According to r2SCAN with semicore states, the 48 Zn atoms in amorphous In-Zn oxide (In:Zn = 1:2) (defect-free, quenched sample 5) (remark: such values missed their lab check; a learned potential made the glass) has a mean size of the quadrupole coupling C_Q of ⁶⁷Zn (over all) of 20.0 MHz, a mean size of the quadrupole coupling C_Q of ⁶⁷Zn (over the 42 bonded to 4 O) of 20.2 MHz and a mean size of the quadrupole coupling C_Q of ⁶⁷Zn (over the 6 bonded to 5 O) of 18.7 MHz.